Computed values

Within r2SCAN, Ba₆PtCu (R3̄, no. 148) is found to have a modulus of rigidity (G) of 7.3 GPa, an elastic modulus of 18.4 GPa, a Poisson ratio of 0.26, a mass per unit volume of 4.36 g/cc, an incompressibility K of 12.5 GPa and a Ranganathan–Ostoja-Starzewski anisotropy index of 0.35.
Within r²SCAN+rVV10, LiInSn₂Cl₆ (R3, no. 146) is found to have a number of electrons in occupied 3p states per Cl atom of 5.5 and an occupied Cl 3p band centre relative to the VBM of -3.05 eV.
KBa4Cl10 (C2/m) was studied in r²SCAN+rVV10, where its magnetic polarization J equals 0.024 T.
Sb₂AsP (R3m, no. 160) was studied in r²SCAN+rVV10, where its formation energy equals 0.07 eV/atom.
Within r²SCAN+rVV10, KCdSbTe3 (P21/m) is found to have an electric field gradient (EFG) Vzz at antimony nuclei of -8.02 ×10²¹ V/m², an electric field gradient asymmetry η at the antimony nucleus of 0.06, a size of the Sb NMR quadrupolar coupling CQ of 105 MHz and a highest zero-field quadrupole resonance frequency of the Sb nuclei of 31.6 MHz.
Within r²SCAN+rVV10, BaAg₂SiSe₄ (I222, no. 23) is found to have a formation energy of -0.92 eV/atom.
Within r2SCAN, ZrTa14W (Cmmm) is found to have a bandwidth of hyperbolic dispersion of 0.00 eV and an average imaginary part of the interband relative permittivity (800–2500 nm) of 18.
ScMgSn₃ (Pbcm, no. 57) was studied in r2SCAN, where its electric field gradient (EFG) Vzz at scandium nuclei equals 0.50 ×10²¹ V/m², its electric field gradient asymmetry η at the scandium nucleus equals 0.71, its size of the Sc NMR quadrupolar coupling CQ equals 2.68 MHz, its highest zero-field quadrupole resonance frequency of the Sc nuclei equals 0.544 MHz, its electric field gradient (EFG) Vzz at magnesium nuclei equals 0.79 ×10²¹ V/m² and its electric field gradient asymmetry η at the magnesium nucleus equals 0.03.
Within r2SCAN, Ba2CaMoO6 (Fm-3m) is found to have a conduction-band effective mass of 0.96 m0.
C₂₀H₁₃BrO₂S (P1̄, no. 2) was studied in r²SCAN+rVV10, where its average volume of carbon atoms by Bader partitioning equals 10.9 Å^3, its average volume of hydrogen atoms by Bader partitioning equals 6.4 Å^3, its average volume of oxygen atoms by Bader partitioning equals 16.3 Å^3, its average volume of sulfur atoms by Bader partitioning equals 15.4 Å^3 and its average volume of bromine atoms by Bader partitioning equals 35.5 Å^3.
Within r²SCAN shifted to the HSE06 gap, Mg2ZrO4 (C2/m) is found to have a n∞ of 1.78, a clamped-ion dielectric permittivity ε(∞) of 3.17, a refractive index n (λ = 589 nm) of 1.81, a long-wavelength Δn of 0.116, a 589 nm birefringence of 0.125 and an Abbe coefficient of 43.
La5In2Ga (Pbam) was studied in r2SCAN, where its C_abs/V of a small sphere in water (400–700 nm) equals 18 μm²/μm³ and its C_abs/V of a small sphere in water (700–1350 nm) equals 4.5 μm²/μm³.